Simulation summary

We ran r2SCAN on hexagonal In3 Mg3 Pd2 Pt1 in No. 189 and found that its average QTAIM atomic volume of Mg is 6.0 Å^3, its average QTAIM atomic volume of Pd is 24.3 Å^3, its average QTAIM atomic volume of Pt is 31.3 Å^3 and its average QTAIM atomic volume of In is 22.4 Å^3.
We ran r2SCAN+rVV10 on monoclinic Au1 Ba5 P1 in No. 11 and found that its average QTAIM atomic volume of Ba is 49.4 Å^3, its average QTAIM atomic volume of Au is 52.2 Å^3 and its average QTAIM atomic volume of P is 43.2 Å^3.